Simulation summary

galena (lead(II) sulfide) (Fm-3m), Re_Pb, substituted fraction x = 1/16
functional: r2SCAN-L
remark: doubtful
net spin magnetization integrated over the cell: 4.982 μ_B

HfTi3P5 (Cm)
functional: DFT-PBEsol
enthalpy of formation: -0.99 eV per atom

CaIr2In7 (I4/mmm)
functional: DFT-PBEsol
remark: without LO-TO splitting
highest Γ-point phonon frequency: 210 cm^-1

Pt3GaO8 (R-3m), Si_Ga, substituted fraction x = 1/4
functional: r2SCAN+D3(BJ)
near-Fermi-level density of states (DOS, window half-width ≈ 0.4 eV): 0.528 states/eV per atom

InGa2TeSe2 (P3m1), V_Ga^{0} (next to 1 In and 3 Te), relative to the pure elements, supercell of 48 atoms
functional: DFT (LDA)
remark: doubtful: it includes the strain energy of another functional's geometry
formation energy: 2.09 eV

ZnIn2SSe3 (P1), I_Se (site 2 of 3), substituted fraction x = 1/15
functional: r2SCAN+rVV10
remark: doubtful: it includes the strain energy of another functional's geometry
substitution energy E_sub: 1.35 eV

Mo2V2S3Se5 (Pm), Bi_V (site 2 of 2), substituted fraction x = 1/4
functional: r2SCAN+D3(BJ)-ATM
substitution energy E_sub: 4.88 eV

HfPtSi (Pnma), Fe_Si, substituted fraction x = 1/8
functional: DFT-r2SCAN
remark: doubtful: the moment doesn't fit the electron count, so bands are partly filled on this k-mesh
net spin magnetization integrated over the cell: 2.121 μ_B
maximum local spin moment: 2.539 μ_B

Eu2PI(11-20) (R-3m), 8.5 Å thick film
functional: HISS
net magnetization: 3.50 μB/atom

Pt2S3 (platinum sesquisulfide) (C2/m)
functional: r2SCAN+D3(BJ)
a-axis lattice constant: 6.183 Å
lattice constant b: 3.570 Å
cell length c: 16.31 Å

Mg2MoInO6 (R3), Be substituting for Mg (site 1 of 2), 1 in 8
functional: DFT-r2SCAN
a-axis lattice constant: 5.175 Å
cell length c: 14.19 Å
mean distance between the dopant and its 6 nearest neighbours: 2.273 Å
relative change in volume per atom: -1.013 %

NbWCr2 (P4/mmm), V_W^{0}, relative to the pure elements, supercell of 32 atoms
functional: BEEF-vdW
remark: doubtful: it includes the strain energy of another functional's geometry
formation energy: 4.60 eV

CuH6N2Br (C2/c), Pb_Cu, substituted fraction x = 1/4
functional: r2SCAN+D3(BJ)
net spin magnetization integrated over the cell: 1 μ_B
maximum local spin moment: 0.185 μ_B

ZrFe (Pm-3m)
functional: PBEsol+DMFT
largest paramagnetic-state d-shell local moment at long times: 0.305 μ_B
maximum equal-time d-shell moment: 1.711 μ_B

Ti5Rh4Pd (P4/mmm)
functional: PET-MAD-S 1.6 (machine-learned potential)
lowest Γ-point phonon frequency excluding acoustic modes (imaginary reported as negative): 44.08 cm^-1

Cs2HfBrI5 (I4mm), S substituting for Br, 1 in 4
functional: DFT-r2SCAN
substitution energy E_sub: 2.40 eV

M'-yttrium tantalate, In_Ta, substituted fraction x = 1/4
functional: DFT-PBEsol
substitution energy E_sub: 9.18 eV

Ba2CoTaO6 (Fm-3m)
functional: DFT-r2SCAN
near-Fermi-level density of states (DOS, window half-width ≈ 0.4 eV): 0.006 states/eV per atom

Mn2Al(101) (I4/mmm), 10.5 Å thick film
functional: DFT (LDA)
remark: doubtful: it includes the strain energy of another functional's geometry
surface energy σ: 3.45 J/m^2

Sc5Ag4Al (P4/mmm)
functional: DFT-PBEsol
near-Fermi-level density of states (DOS, window half-width ≈ 0.4 eV): 0.925 states/eV per atom

AuAg2 (Immm), (100) surface, 5.7 Å film
functional: r2SCAN+SOC
remark: doubtful
near-Fermi-level density of states (DOS, window half-width ≈ 0.2 eV): 0.357 states/eV per atom

zinc-blende magnesium selenide, Pt_Mg, substituted fraction x = 1/27
functional: DFT-r2SCAN
substitution energy E_sub: 4.62 eV

ZrTiGe (Ima2)
functional: AM05
remark: doubtful: it includes the strain energy of another functional's geometry
energy of mixing ΔE_mix (reference states: Zr2Ge and Ti2Ge, both in space group I4/mcm): 39.82 meV per atom

Cu2SiS3 (Cmc21), Sn substituting for Cu, 1 in 12
functional: DFT-r2SCAN
substitution energy E_sub: 2.64 eV

PrCu2Si2 (I4/mmm)
functional: DFT-PBEsol
enthalpy of formation: -0.61 eV per atom

FeCo3 (I4/mmm)
functional: DFT-PBEsol
enthalpy of formation: 0.03 eV per atom

Zr2TiSe3Te3 (Cm), isolated sheet, 2-layer slab
functional: DFT (LDA)
work function: 5.28 eV

BaRuIn3 (Pm-3m), neutral In vacancy, 40-atom cell
functional: r2SCAN+SOC
near-Fermi-level density of states (DOS, window half-width ≈ 0.4 eV): 0.561 states/eV per atom

CdZn2STe2(11-20) (P3m1), 4.2 Å thick film
functional: DFT-r2SCAN
ionization potential (IP): 5.79 eV

YScRhPt(110) (P4mm), 11.7 Å thick film
functional: DFT (LDA)
remark: doubtful
near-Fermi-level density of states (DOS, window half-width ≈ 0.2 eV): 0.551 states/eV per atom

Ni4GeSi3(100) (Pmn21), 8.3 Å thick film
functional: DFT-PBEsol
work function: 4.86 eV

Ru4RhPt3(110) (P4mm), 7.6 Å thick film
functional: DFT-r2SCAN
work function: 5.26 eV